{"compound": "ScPdPtSn", "space_group": "No. 216", "method": "DFT (r2SCAN)", "volume [Å³ per atom]": 17.6}
{"compound": "RbPd2Te3", "space_group": "R-3m", "method": "r2SCAN+rVV10", "mean Bader basin volume (Rb) [Å³]": 28.7, "mean Bader basin volume (Pd) [Å³]": 21.0, "mean Bader basin volume (Te) [Å³]": 37.4}